Calculated properties

| compound | space group | system | theory | remark | workfunction [eV] |
|---|---|---|---|---|---|
| MgTaRuIr(1 1 0) surface | F-43m | d_slab = 15.4 Å | HSE06 | - | 4.28 |
| PtNb2Te6 | C2/m | two-dimensional structure, 2 ML | HSE06 | - | 4.83 |
| Au2In(1 0 1) surface | I4/mcm | d_slab = 6.8 Å | r²SCAN | - | 4.52 |
| Zr6C5(1 1 0) surface | C2/m | d_slab = 14.2 Å | PBEsol | - | 2.62 |
| Y2InN(1 1 0) surface | Cmcm | d_slab = 10.3 Å | r²SCAN | - | 3.06 |
| YPt2Sn | P63/mmc | (10-10) surface, 3.9 Å film | HISS | - | 3.86 |
| Ca2Mg3Ag | P63/mmc | (10-10) surface, 5.3 Å film | LDA | - | 3.12 |
| Ta2NbP3 | - | (10-10)-cut slab, film thickness ca. 10 Å, Miller–Bravais indices {11-20} in the hexagonal parent, Ti substitution at the outermost Ta positions | PBEsol | - | 4.01 |
| BaIrIn2(0 0 1) surface | Cmcm | d_slab = 4.0 Å | WC | doubtful | 3.36 |
| MgZr2Au3 | P4/mmm | (110) surface, 8.7 Å film | r2SCAN+D3(BJ) | - | 3.89 |
| Au3CuIn | - | (100)-cut slab, film thickness ~8 Å, plane indexed on the ordered lattice, Ag replacing the outermost In atoms | HSE06 | - | 4.69 |
| Ta5Mo2(0 0 1) surface | I4/mmm | d_slab = 11.4 Å | r²SCAN | - | 4.11 |